DFT results

rhombohedral Ti<sub>3</sub>WZr<sub>2</sub> (R-3m, no. 166); DFT-r2SCAN; cell volume per atom 19.0 Å^3/atom
SrAu2MgSn (I-4m2); vdW-DF2; formation energy -0.67 eV/atom
monoclinic GaInAuCa (C2/m, no. 12); DFT-PBEsol; minimum optical phonon frequency ω<sub>min</sub> at the Γ point (imaginary modes negative) 64.00 cm⁻¹
cubic AlMn (Pm-3m, no. 221), +1.6% biaxial strain in the (110) plane; optPBE-vdW; computed E<sub>g</sub> 0.00 eV
M-TaYO<sub>4</sub> (C2/c, no. 15), +3% uniaxial strain along [100], other dimensions held; PET-OMAD-S (machine-learned potential); minimum optical phonon frequency ω<sub>min</sub> at the Γ point (imaginary modes negative) 102.3 cm⁻¹
orthorhombic AgY<sub>2</sub>Ge (Amm2, no. 38); DFT-r2SCAN; EPC constant λ 0.209; average distance an electron travels between collisions at 300 K 7.251 nm
cubic ScGd<sub>3</sub>O (Pm-3m, no. 221), +2.4% biaxial strain in the (001) plane; LDA+U (remark: not the ground state); cell volume per atom 22.6 Å^3/atom
L12 AlTi<sub>3</sub>; r²SCAN-L; mean density of states in a window of roughly ±0.2 eV centred on E<sub>F</sub> 1.025 states/eV per atom
Ge2S3Se (P1); PET-MAD-S 1.6+D3(BJ) (machine-learned potential) (remark: doubtful: it relaxed to a cell whose proportions differ from the given one's by over 8%); ω<sub>max</sub>(Γ) of the simulation cell 445.3 cm⁻¹
orthorhombic SnZnRbKTe<sub>4</sub> (I222, no. 23); vdW-DF; computed E<sub>g</sub> 0.60 eV
trigonal Ga<sub>3</sub>AsSb<sub>2</sub> (P3m1, no. 156); PET-OMAD-S (machine-learned potential); G<sub>VRH</sub> 29.20 GPa; Young's modulus E in the Hill approximation 73.93 GPa; C<sub>11</sub> 95.91 GPa; C<sub>12</sub> 32.53 GPa; C<sub>13</sub> 27.41 GPa; C<sub>33</sub> 107.1 GPa
rhombohedral Ga<sub>4</sub>PBiSb<sub>2</sub> (R3m, no. 160); DFT-HSE06; mean density of states in a window of roughly ±0.2 eV centred on E<sub>F</sub> 0.037 states/eV per atom
cubic Mg<sub>6</sub>Si<sub>2</sub>N (Fm-3m, no. 225); DFT-HSE06 (remark: doubtful: it includes the strain energy of another functional's geometry); formation energy -0.24 eV/atom
rhombohedral TiBaO<sub>3</sub> (R3m, no. 160), at 8 GPa; GW (G0W0@PBE); computed E<sub>g</sub> 3.32 eV [measured: TiBaO3 (P4mm) at ambient pressure: band gap 3.4 eV (bulk)]
MgCdO2 (R-3m); DFT-PBEsol (remark: without LO-TO splitting); highest phonon wavenumber at q = 0 (without LO–TO splitting) 494 cm⁻¹
trigonal Ga<sub>3</sub>Cu<sub>2</sub> (P-3m1, no. 164), +0.75% uniaxial strain along [0001]; AM05; mean density of states in a window of roughly ±0.2 eV centred on E<sub>F</sub> 0.372 states/eV per atom; strain-induced change in total energy 0.390 meV/atom; uniaxial stress σ (positive in tension) 1.035 GPa
CrAlS3 (Cmc21); PBEsol+DMFT; computed E<sub>g</sub> 1.40 eV
trigonal ordered Ga<sub>0.75</sub>Al<sub>0.25</sub>As<sub>0.5</sub>Sb<sub>0.5</sub> (P3m1, no. 156), -1% biaxial strain in the (11-20) plane; DFT-PBEsol; cell volume per atom 25.3 Å^3/atom
monoclinic Ge<sub>5</sub>Si (P2<sub>1</sub>, no. 4); GFN1-xTB (tight binding) (remark: without LO-TO splitting); highest phonon wavenumber at q = 0 (without LO–TO splitting) 304 cm⁻¹
tetragonal Na<sub>2</sub>FrAsTe<sub>4</sub> (I-42m, no. 121); r²SCAN+D3(BJ); minimum optical phonon frequency ω<sub>min</sub> at the Γ point (imaginary modes negative) 11.27 cm⁻¹
MgCd4Se2Te3 (R3m), at 4 GPa; PET-OMat-S (machine-learned potential) (remark: without LO-TO splitting); highest phonon wavenumber at q = 0 (without LO–TO splitting) 294 cm⁻¹
cubic Sr<sub>3</sub>GeO<sub>5</sub> (P-43m, no. 215); BLYP; minimum optical phonon frequency ω<sub>min</sub> at the Γ point (imaginary modes negative) 104.2 cm⁻¹; orientationally averaged electronic relative permittivity ε<sub>r</sub>,∞ 3.369; isotropically averaged refractive index n(λ → ∞) 1.836; birefringence n<sub>∥</sub> − n<sub>⊥</sub> relative to the optic axis 0.000
orthorhombic PbMgCa (Pnma, no. 62); vdW-DF-cx; mean density of states in a window of roughly ±0.4 eV centred on E<sub>F</sub> 0.202 states/eV per atom
monoclinic Au<sub>5</sub>V (P2/m, no. 10); DFT-HSE06; mean density of states in a window of roughly ±0.4 eV centred on E<sub>F</sub> 0.280 states/eV per atom; maximum site-projected spin moment 2.675 Bohr magnetons
monoclinic ordered Ba<sub>2</sub>ZnAs<sub>1.5</sub>P<sub>0.5</sub> (Cm, no. 8); MACE-MPA-0 (machine-learned potential); cell volume per atom 30.5 Å^3/atom
triclinic HfAu<sub>2</sub>BaSe<sub>3</sub>S (P1, no. 1); DFT-PBEsol; electron band mass 0.58 m0
tetragonal Cl1 Lu1 O4 Sb2 (#123), (100) biaxial strain, ε = +1.6%; DFT-PBEsol; strain-induced change in total energy 2.995 meV/atom; average of the two in-plane principal stresses (tension taken as positive) 1.957 GPa
rhombohedral GeSi<sub>6</sub>C (R3m, no. 160), +2.4% uniaxial strain along [1-100]; GFN1-xTB (tight binding); cell volume per atom 20.0 Å^3/atom
rhombohedral Al<sub>3</sub>RhMg<sub>2</sub> (R-3m, no. 166); DFT-HSE06; formation energy -0.51 eV/atom
Cd2HgBe2Se5 (R3m); TM; cell volume per atom 23.5 Å^3/atom
cubic NbAlSrBaO<sub>6</sub> (F-43m, no. 216); DFT-r2SCAN; bulk modulus K 181 GPa
Cu2InAlTeSe3 (P1); MACE-MPA-0+D3(BJ) (machine-learned potential); G<sub>VRH</sub> 20.96 GPa; Young's modulus E in the Hill approximation 56.39 GPa; Voigt-Reuss-Hill Poisson ratio ν<sub>VRH</sub> 0.345; v<sub>L</sub> (polycrystal) 4.037 km s⁻¹; shear sound speed (polycrystalline) 1.964 km s⁻¹; θ<sub>D</sub> from elastic constants 227.2 K